Computed values

Formula; Symmetry; System; Functional; Result
CoMo2S4; C2/m; (001)-oriented surface, t_film = 5.4 Å; r2SCAN meta-GGA; electronic density of states near the Fermi level (within about 0.2 eV) 0.895 states/eV per atom
tantalum metal; -; slab model of the (110) surface, ~14 Å thick, outermost Ta replaced by W; DFT-LDA; electronic density of states near the Fermi level (within about 0.2 eV) 1.138 states/eV per atom
Pt2Pd3; Immm; -; LDA (VWN); electronic density of states near the Fermi level (within about 0.2 eV) 2.000 states/eV per atom
Cd; Fm-3m; -; SCAN; electronic density of states near the Fermi level (within about 0.2 eV) 0.379 states/eV per atom
TiTa2C3; Immm; (001)-oriented surface, t_film = 14.1 Å; DFT (PBEsol); electronic density of states near the Fermi level (within about 0.2 eV) 0.320 states/eV per atom
Al2Ga; -; slab model of the (001) surface, approximately 9 Å thick, {111} in cubic notation, with tin replacing the outermost aluminum; DFT (PBE); electronic density of states near the Fermi level (within about 0.2 eV) 0.514 states/eV per atom
TaAsBr; R3m; sheet, 3 layers; DFT-LDA; electronic density of states near the Fermi level (within about 0.2 eV) 0.993 states/eV per atom
CoHfSi; F-43m; -; DFT (PBEsol); "electronic density of states near the Fermi level (within about 0.2 eV) 1.451 states/eV per atom; average Fermi velocity 1.712 10⁵ m/s; spin polarization near E_F -24.13 %; Hill shear modulus 50.09 GPa; Young's modulus (Voigt–Reuss–Hill average) 136.5 GPa; elastic stiffness c11 265.4 GPa"
NiPd; P-3m1; -; DFT (PBEsol); "electronic density of states near the Fermi level (within about 0.2 eV) 1.962 states/eV per atom; average Fermi velocity 2.055 10⁵ m/s; spin polarization near E_F -74.10 %; largest atomic spin magnetic moment 0.786 Bohr magnetons"
C49 titanium disilicide; -; -; revPBE; electronic density of states near the Fermi level (within about 0.2 eV) 0.253 states/eV per atom
L12 MgAg3; -; -; PBE+D3(BJ); electronic density of states near the Fermi level (within about 0.2 eV) 0.293 states/eV per atom
NbTiCN; C2/m; -; r2SCAN meta-GGA; electronic density of states near the Fermi level (within about 0.2 eV) 0.353 states/eV per atom